{"formula": "monoclinic Ba₃SrAu intermetallic", "sg": "#8", "xc": "r2SCAN meta-GGA", "nearest neighbours (Sr–Au) [Å]": 3.24, "nearest neighbours (Ba–Au) [Å]": 3.33}